Compound; Symmetry; Method; Excess enthalpy over a mechanical mixture of C2/m Pb2CN2Cl2 and C2/m Pb2CN2Br2 [meV/atom]
Br1 C1 Cl1 N2 Pb2; Cm; hybrid DFT (HSE06); 1.323